Calculated properties

1. diamond cubic silicon [Fd-3m], Fe–H complex (Fe_i–H_i), charge +1, spin 1, about Cs symmetry, nucleus: Si with 4 Si at 2.36 to 2.37 Å, 3.04 Å from the atom with the most spin: DD-PBE0 on HSE06 geometries (remark: the isotropic part lacks core polarization) isotropic ²⁹Si hyperfine parameter A_iso -10.5 MHz, anisotropic HF interaction constant b for ²⁹Si (defined by A∥ = a + 2b) -1.23 MHz
2. 4H-SiC [P63mc], Zn on Si's site, 4H polytype, charge +1, spin 3/2, on the hexagonal site of Si, about C3v symmetry, nucleus: Si with 4 C at 1.87 to 1.89 Å, 1.87 Å from the atom with the most spin, mean of 6 alike: DD-PBE0 on HSE06 geometries (remark: the isotropic part lacks core polarization) isotropic ²⁹Si hyperfine parameter A_iso 7.32 MHz, anisotropic HF interaction constant b for ²⁹Si (defined by A∥ = a + 2b) -0.58 MHz
3. β-silicon nitride [P63/m], C–H complex (C_Si–H_i), charge 0, spin 1/2, about Cs symmetry, nucleus: Si with 4 N at 1.72 to 1.77 Å, 2.79 Å from the atom with the most spin, mean of 2 alike: DD-PBE0 on HSE06 geometries (remark: this charge is never the stable one; the isotropic part lacks core polarization) isotropic ²⁹Si hyperfine parameter A_iso -2.40 MHz, anisotropic HF interaction constant b for ²⁹Si (defined by A∥ = a + 2b) -1.11 MHz
4. sinoite (disilicon dinitride oxide), F–vacancy complex (F_O–V_N), charge -1, spin 1/2, about C1 symmetry, nucleus: Si with 1 O at 1.63 Å and 3 N at 1.72 to 1.73 Å, 2.99 Å from the atom with the most spin: DD-PBE0 on HSE06 geometries (remark: the isotropic part lacks core polarization) isotropic ²⁹Si hyperfine parameter A_iso -32.5 MHz, anisotropic HF interaction constant b for ²⁹Si (defined by A∥ = a + 2b) -1.99 MHz
5. alpha-quartz SiO2 [P3221], interstitial O next to interstitial O, charge +1, spin 1/2, about C2 symmetry, nucleus: Si with 4 O at 1.59 to 1.64 Å, 2.82 Å from the atom with the most spin, mean of 2 alike: DD-PBE0 on HSE06 geometries (remark: the isotropic part lacks core polarization) isotropic ²⁹Si hyperfine parameter A_iso -1.27 MHz, anisotropic HF interaction constant b for ²⁹Si (defined by A∥ = a + 2b) -0.64 MHz
6. monoclinic hafnia [P21/c], Si substitutional on Hf, charge -1, spin 1/2, about C1 symmetry, nucleus: Si with 3 O at 1.67 to 1.70 Å, part of the defect and with the most spin: r2SCAN on HSE06 geometries (remark: the isotropic part lacks core polarization) isotropic ²⁹Si hyperfine parameter A_iso -1740 MHz, anisotropic HF interaction constant b for ²⁹Si (defined by A∥ = a + 2b) -59.6 MHz
7. HZO [Pc], Si substitutional on Hf, polar orthorhombic phase, Hf and Zr in alternate (001) planes, charge -1, spin 1/2, about C1 symmetry, nucleus: Si with 3 O at 1.67 to 1.70 Å, part of the defect and with the most spin: PBEsol on HSE06 geometries (remark: the isotropic part lacks core polarization) isotropic ²⁹Si hyperfine parameter A_iso -1558 MHz, anisotropic HF interaction constant b for ²⁹Si (defined by A∥ = a + 2b) -52.0 MHz
8. hafnon (hafnium silicate), vacancy–H complex (V_O–H_i), charge -2, spin 1/2, about C1 symmetry, nucleus: Si with 4 O at 1.58 to 1.64 Å, 3.23 Å from the atom with the most spin: DD-PBE0 on HSE06 geometries (remark: the isotropic part lacks core polarization) isotropic ²⁹Si hyperfine parameter A_iso -13.9 MHz, anisotropic HF interaction constant b for ²⁹Si (defined by A∥ = a + 2b) -1.01 MHz
9. IGZO [P2/m], Si–vacancy complex (Si_Ga–V_Ga), Ga and Zn ordered in rows, charge -1, spin 1/2, about C1 symmetry, nucleus: Si with 4 O at 1.60 to 1.68 Å, part of the defect, 5.35 Å from the atom with the most spin: DFT-HSE06 (remark: this charge is never the stable one; the isotropic part lacks core polarization) isotropic ²⁹Si hyperfine parameter A_iso 0.03 MHz, anisotropic HF interaction constant b for ²⁹Si (defined by A∥ = a + 2b) -0.08 MHz